{"formula": "TaCo₂Rh", "sg": "P4/mmm", "xc": "DFT (r2SCAN)", "mean spins with what they induce (Co) [μB]": 0.90}
{"formula": "RuI₂Cl₂", "sg": "Cmmm", "xc": "DFT (r2SCAN)", "mean spins with what they induce (Ru) [μB]": 0.77}
{"formula": "TmTcF₇", "sg": "P2₁", "xc": "DFT (r2SCAN)", "mean spins with what they induce (Tc) [μB]": 3}
{"formula": "SrLaMgRuO₆", "sg": "Pc", "xc": "DFT (r2SCAN)", "mean spins with what they induce (Ru) [μB]": 2.92}
{"formula": "Ca3CoN3", "sg": "P63/m", "xc": "DFT (r2SCAN)", "mean spins with what they induce (Co) [μB]": 3.87}
{"formula": "YCoZn", "sg": "C2/m", "xc": "DFT (r2SCAN)", "mean spins with what they induce (Co) [μB]": 0.91}
{"formula": "Y₂MnGaC", "sg": "P4/mmm", "xc": "DFT (r2SCAN)", "mean spins with what they induce (Mn) [μB]": 3.37}
{"formula": "K₄VF₆", "sg": "R3̄c", "xc": "r2SCAN+U", "mean spins with what they induce (V) [μB]": 3}
{"formula": "Hg₂ReF₆", "sg": "P3̄1m", "xc": "DFT (r2SCAN)", "mean spins with what they induce (Re) [μB]": 1.69}
{"formula": "ZrV₂Mn₃", "sg": "P4/mmm", "xc": "DFT (r2SCAN)", "remark": "may be wrong, to judge by measurements", "mean spins with what they induce (V) [μB]": 2.52}
{"formula": "CsHgMoCl₆", "sg": "P312", "xc": "r2SCAN+U+rVV10", "mean spins with what they induce (Mo) [μB]": 3}
{"formula": "CoFeBrCl₄", "sg": "C2/m", "xc": "r2SCAN+U+rVV10", "mean spins with what they induce (Co) [μB]": 3, "mean spins with what they induce (Fe) [μB]": 5}
{"formula": "C₈H₁₂FeN₂O₄S", "sg": "Pmc2₁", "xc": "r2SCAN+rVV10", "mean spins with what they induce (Fe) [μB]": 4}
{"formula": "K3NaVCl6", "sg": "R-3c", "xc": "r2SCAN+U+rVV10", "mean spins with what they induce (V) [μB]": 3}
{"formula": "CoTiF₆", "sg": "R3̄", "xc": "r2SCAN+U", "mean spins with what they induce (Co) [μB]": 3}
{"formula": "α-MnCl₂·4H₂O", "xc": "r2SCAN+U+rVV10", "mean spins with what they induce (Mn) [μB]": 5}
{"formula": "CuN₂F₂", "sg": "C2/m", "xc": "r2SCAN+rVV10", "mean spins with what they induce (Cu) [μB]": 1}
{"formula": "CsEuTaS₄", "sg": "P2₁/m", "xc": "r2SCAN+U", "mean spins with what they induce (Eu) [μB]": 6.97}
{"formula": "NiInGaO4", "sg": "Imma", "xc": "r2SCAN+U", "mean spins with what they induce (Ni) [μB]": 2}
{"formula": "MgFeF₄", "sg": "C2/c", "xc": "r2SCAN+U", "mean spins with what they induce (Fe) [μB]": 4}
{"formula": "LiAgTcCl₆", "sg": "P3̄1c", "xc": "DFT (r2SCAN)", "mean spins with what they induce (Tc) [μB]": 3}
{"formula": "MoO₂", "sg": "Fm3̄m", "xc": "r2SCAN+U", "mean spins with what they induce (Mo) [μB]": 2}
{"formula": "AlRuF₆", "sg": "R3̄", "xc": "DFT (r2SCAN)", "mean spins with what they induce (Ru) [μB]": 1}
{"formula": "Ba₃CoSn₂O₉", "sg": "P3̄m1", "xc": "DFT (r2SCAN)", "mean spins with what they induce (Co) [μB]": 4.89}
{"formula": "GdYZn₂As₂O₂", "sg": "P4mm", "xc": "DFT (r2SCAN)", "mean spins with what they induce (Gd) [μB]": 7}
{"formula": "CrFeGe", "sg": "P3̄m1", "xc": "DFT (r2SCAN)", "mean spins with what they induce (Fe) [μB]": 1.43}
{"formula": "σ-Ni2P2O7", "sg": "P21/c", "xc": "r2SCAN+U", "mean spins with what they induce (Ni) [μB]": 2}
{"formula": "LaTi₂Ga₄", "sg": "I4/mmm", "xc": "DFT (r2SCAN)", "mean spins with what they induce (Ti) [μB]": 1.26}
{"formula": "Cs₃SrNi₂F₉", "sg": "P3̄m1", "xc": "r2SCAN+U", "mean spins with what they induce (Ni) [μB]": 2}
{"formula": "AgRu₃O₁₂", "sg": "R3c", "xc": "DFT (r2SCAN)", "mean spins with what they induce (Ru) [μB]": 0.33}
{"formula": "CuMg₇O₈", "sg": "P4/mmm", "xc": "DFT (r2SCAN)", "mean spins with what they induce (Cu) [μB]": 0.99}
{"formula": "YScOsO6", "sg": "P-31c", "xc": "DFT (r2SCAN)", "mean spins with what they induce (Os) [μB]": 1.98}